Simulation summary

DFT (r2SCAN) gives Cu4CdAl (C2/m) a formation energy of -0.06 eV per atom.
SCAN gives GaAl4As4Sb (Imm2) (remark: doubtful: it includes the strain energy of another functional's geometry) a formation energy of -0.47 eV per atom.
DFT (r2SCAN) predicts that Ga4InP2Sb3 (Imm2) has a formation energy of -0.26 eV per atom.
DFT (LDA) predicts that AlAgNiTa (F-43m) has a formation energy of -0.03 eV per atom.
RPA@r2SCAN predicts that MgCaOS (P6_3mc) (remark: doubtful: it includes the strain energy of another functional's geometry) has a formation energy of -2.55 eV per atom.
DFT (r2SCAN) gives ZnBa3P2O (P4/mmm) a formation energy of -1.43 eV per atom.
PET-OMat-S (machine-learned potential) gives Hg2Be2SeTe3 (P3m1) a formation energy of -0.20 eV per atom.
PBEsol+D3(BJ) predicts that AgRbSiF6 (P312) has a formation energy of -2.63 eV per atom.
TM predicts that InGaB2P4 (C2) (C2 order) (remark: doubtful: it includes the strain energy of another functional's geometry) has a formation energy of -0.01 eV per atom.
DFT (r2SCAN) gives Sc3Te2S2 (C2/m) a formation energy of -1.81 eV per atom.
PET-OMat-S (machine-learned potential) predicts that Pb7S2Se2Te3 (C2/m) has a formation energy of -0.48 eV per atom.
DFT-PBEsol gives trimanganese silicide (Pm-3n) a formation energy of -0.31 eV per atom. In the lab, Mn3Si (Fm-3m) shows a formation enthalpy of -114 kJ/mol (298 K).
r2SCAN+rVV10 gives C2H4N2NiSe4 (P2_1/c) (remark: doubtful: it includes the strain energy of another functional's geometry) a formation energy of -0.03 eV per atom.
MACE-MPA-0 (machine-learned potential) predicts that SnZrMg2O6 (R3) has a formation energy of -2.71 eV per atom.
rSCAN gives WLu6O12 (R-3) (remark: doubtful: it includes the strain energy of another functional's geometry) a formation energy of -3.64 eV per atom.
DFT-PBEsol predicts that SnPd3Ag2 (C2/m) has a formation energy of -0.33 eV per atom.
DFT-PBEsol predicts that RuCo3Ir (R3m) has a formation energy of 0.13 eV per atom.
hybrid DFT (HSE06) gives Mg3CdSn2O6 (P4mm) (remark: doubtful: it includes the strain energy of another functional's geometry) a formation energy of -1.64 eV per atom.
PET-OMat-S (machine-learned potential) predicts that TiNi3 (P63/mmc) has a formation energy of -0.47 eV per atom. As measured, TiNi3 (D024, P63/mmc) has a formation enthalpy of -140 kJ/mol, or -0.363 eV/atom.
DFT (LDA) gives dimanganese nitride (Pbcn) (ferromagnetic order) (remark: doubtful: it includes the strain energy of another functional's geometry) a formation energy of -0.64 eV per atom.
hybrid DFT (HSE06) gives Zr2As2Te (Immm) (remark: doubtful: it includes the strain energy of another functional's geometry) a formation energy of -0.98 eV per atom.
DFT-PBEsol predicts that CaTeF6 (C2/m) has a formation energy of -2.79 eV per atom.
DFT (LDA) gives HfSi4C3Ge2 (Imm2) a formation energy of 0.10 eV per atom.
SCAN gives Al2SSe2 (Immm) (remark: doubtful: it includes the strain energy of another functional's geometry) a formation energy of -0.91 eV per atom.